| formula | case | functional | remark | distance between the closest pair of germanium and nitrogen atoms [angstrom] | Ge–O interatomic distance [angstrom] |
|---|---|---|---|---|---|
| gaseous Ge(NH2)(dmamp)⁻ | doublet, rearranged, anion of: amido(1-dimethylamino-2-methyl-2-propoxo)germanium | ωB97X-D3(BJ) | the ion is at best metastable | 1.931 | 1.925 |